trigonal Pb₂TiS₄Se₂ (P3̄m1), on the lattice of TiSn2S4Se2; r²SCAN+rVV10; density of states N(E) averaged over approximately EF ± 0.2 eV 0.396 states/eV per atom
orthorhombic InBPSb (Pmm2); SCAN; density of states N(E) averaged over approximately EF ± 0.2 eV 0.415 states/eV per atom; mean carrier speed at the Fermi energy 7.218 10⁵ m/s
monoclinic SbNbS₄ (Cm); r²SCAN+D3(BJ); density of states N(E) averaged over approximately EF ± 0.2 eV 0.184 states/eV per atom
Na2Al2SiAs (P4mm); PET-OMat-S (machine-learned potential); mean atomic volume 21.9 Å3/atom